Simulation summary

With GFN1-xTB (tight binding), we obtain for GaAl6P7 (space group R3m, No. 160) (uniaxial strain ∥ [1-100]: +3%) an energy relative to the unstrained cell of 5.919 meV/atom and a uniaxial stress, positive in tension of 2.940 GPa. With PET-MAD-S 1.6 (machine-learned potential), we obtain for NbNi3 (space group Pmmn, No. 59) (under biaxial strain of +1.5% in the (001) plane, other dimensions fixed) an energy relative to the unstrained cell of 8.000 meV/atom and a mean in-plane stress, positive in tension of 6.908 GPa. Calculations on BiSbTe3 (space group R3m, No. 160) (uniaxial strain ∥ [11-20]: -3%) with SevenNet-0+D3(BJ) (machine-learned potential) yield an energy relative to the unstrained cell of 2.798 meV/atom and a uniaxial stress, positive in tension of -0.924 GPa. Calculations on ZrSnS4 (space group P2/m) (+2% uniaxial strain along [001], other dimensions held) with DFT (LDA) yield an energy relative to the unstrained cell of 3.044 meV/atom and a uniaxial stress, positive in tension of 2.250 GPa. With DFT (LDA), we obtain for Na2TaNbO6 (space group P4/mmm, No. 123) (uniaxial strain ∥ [110]: +3.6%) an energy relative to the unstrained cell of 11.51 meV/atom and a uniaxial stress, positive in tension of 8.663 GPa. Calculations on zinc-blende ZnSe (space group F-43m) (-1% biaxial strain in the (001) plane) with Stillinger-Weber (force field) yield an energy relative to the unstrained cell of 1.292 meV/atom and a mean in-plane stress, positive in tension of -0.911 GPa. Calculations on TiGeSi (space group F222, No. 22) (uniaxial strain ∥ [100]: +3%) with CHGNet 0.3.0 (machine-learned potential) yield an energy relative to the unstrained cell of 4.145 meV/atom and a uniaxial stress, positive in tension of 3.530 GPa. Calculations on Mo2SSe2Te (space group Pm, No. 6) (ε = -3% along [010], all other strain components zero) with r²SCAN+D3(BJ) yield an energy relative to the unstrained cell of 11.87 meV/atom and a uniaxial stress, positive in tension of -6.098 GPa. With DFT-PBEsol, we obtain for ZrTiO4 (space group Cm) (+0.8% uniaxial strain along [010]) an energy relative to the unstrained cell of 0.434 meV/atom and a uniaxial stress, positive in tension of 1.501 GPa. With GFN1-xTB (tight binding), we obtain for GeTi3O8 (space group R3m, No. 160) (under biaxial strain of +2.4% in the (0001) plane) an energy relative to the unstrained cell of 8.463 meV/atom and a mean in-plane stress, positive in tension of 2.685 GPa. Calculations on CuZr (space group Pm-3m) (+1% uniaxial strain along [110]) with EAM (force field) yield an energy relative to the unstrained cell of 0.839 meV/atom and a uniaxial stress, positive in tension of 1.587 GPa. With PET-MAD-S 1.6 (machine-learned potential), we obtain for TaNb2C3 (space group R32, No. 155) (uniaxial strain ∥ [0001]: +3%) an energy relative to the unstrained cell of 15.59 meV/atom and a uniaxial stress, positive in tension of 13.26 GPa. With DFT-PBE, we obtain for Ga5P3As2 (space group R3m, No. 160) (under biaxial strain of +2.4% in the (0001) plane) an energy relative to the unstrained cell of 12.34 meV/atom and a mean in-plane stress, positive in tension of 3.583 GPa. Calculations on In3GaAsSb3 (space group Cm, No. 8) (uniaxial strain ∥ [100]: +0.75%) with DFT-PBEsol yield an energy relative to the unstrained cell of 0.399 meV/atom and a uniaxial stress, positive in tension of 0.563 GPa. Calculations on rhombohedral perovskite lanthanum aluminate (uniaxial strain ∥ [11-20]: +1.5%) with MACE-MPA-0 (machine-learned potential) yield an energy relative to the unstrained cell of 2.006 meV/atom and a uniaxial stress, positive in tension of 4.039 GPa. Calculations on wurtzite indium arsenide (space group P63mc, No. 186) (under biaxial strain of +2.4% in the (11-20) plane) with DFT-PBEsol yield an energy relative to the unstrained cell of 10.25 meV/atom and a mean in-plane stress, positive in tension of 2.438 GPa.